GdVO4 (I41/amd)
functional: r2SCAN
largest local spin magnetic moment μ_spin: 6.934 μ_B

Mg2Cd5ZnS8 (#8), neutral S-site vacancy (site 6 of 8), 32-atom cell, μi = μi(pure element)
functional: N12
remark: doubtful: it includes the strain energy of another functional's geometry
formation energy: 3.29 eV

FeCo4Ni2Pd (Pm)
functional: r2SCAN
V/N: 11.5 Å3/atom

ScNbAs (#129), Hf at the Sc position, 1/8 substitution
functional: PET-OMAD-S (machine-learned potential)
energy of substitution: 0.46 eV

UNI (#129), two-dimensional (2D) nanosheet, thickness 1 layer
functional: r²SCAN+D3(BJ)
remark: doubtful
work function: 4.43 eV

Hf2ZrTiS8 (#156), neutral S-site vacancy (site 1 of 8), 36 atoms/cell
functional: LDA
calculated largest spacing between adjacent energy levels near the Fermi level: 0.287 eV
calculated ε(lowest unoccupied) − ε(highest occupied): 0.000 eV

Cs2CoSiO4 (#36)
functional: r2SCAN
largest local spin magnetic moment μ_spin: 2.490 μ_B

TiNbCN (#109), (110) surface plane, 9.2 Å thick film
functional: r2SCAN
E_surf: 3.02 J/m^2

BaRhPdSb2 (#129)
functional: r²SCAN-L
electronic DOS in a window of about ±0.2 eV centered on the Fermi energy: 0.570 states/eV per atom

Zn2CdHg4STe6 (Cm)
functional: Stillinger-Weber (force field)
transverse acoustic velocity vT in polycrystalline form: 1.556 km/s
Debye temperature from elastic constants: 166.2 K

Y4Sc4CdIn23 (I4/mmm)
functional: HISS
electronic DOS in a window of about ±0.4 eV centered on the Fermi energy: 0.359 states/eV per atom

La2Pd6Sn (#164)
functional: r2SCAN
calculated E_gap: 0.00 eV

NaGaO2, (010)-cut slab, thickness of about 7 Å, with substitution of the outermost Na by Ag
functional: HISS
ionization energy: 7.40 eV

La5Sn3O (#193), Si at the Sn position, 1/12 substitution
functional: r2SCAN
electronic DOS in a window of about ±0.4 eV centered on the Fermi energy: 0.552 states/eV per atom

SrLa2Ag (P4mm), (110) surface, 10.6 Å film
functional: HSE03
work function: 2.70 eV

ZrTi2Ni9 (#166), (0001) surface plane, 6.2 Å thick film
functional: r2SCAN
E_surf: 2.51 J/m^2

Rb2TiBrCl5 (#107)
functional: PBEsol
E_f: -1.85 eV atom⁻¹

Na3LiH4Se4 (#3)
functional: r2SCAN
transverse acoustic velocity vT in polycrystalline form: 1.200 km/s
Debye temperature from elastic constants: 141.6 K

Sc3GaO (#194)
functional: PBEsol
calculated E_gap: 0.00 eV

Ta2PdSe6 (#12), P at the Se position (site 2 of 3), 1/18 substitution
functional: rVV10
electronic DOS in a window of about ±0.4 eV centered on the Fermi energy: 0.283 states/eV per atom

Mo4W5Ir3Pt3Al9 (P1)
functional: PET-OMAD-S (machine-learned potential)
E_f: -0.21 eV atom⁻¹

Co2Pt4CuAl (#8)
functional: HSE06
electronic DOS in a window of about ±0.2 eV centered on the Fermi energy: 0.373 states/eV per atom
spin polarization near the Fermi level: -7.48 %
largest local spin magnetic moment μ_spin: 2.447 μ_B

Ni5Al (P-62m)
functional: HSE06
electronic DOS in a window of about ±0.2 eV centered on the Fermi energy: 0.301 states/eV per atom
spin polarization near the Fermi level: -17.12 %
largest local spin magnetic moment μ_spin: 0.842 μ_B

NbPtGe (P21/m), (010) surface, 5.8 Å film
functional: PBEsol
electronic DOS in a window of about ±0.2 eV centered on the Fermi energy: 0.881 states/eV per atom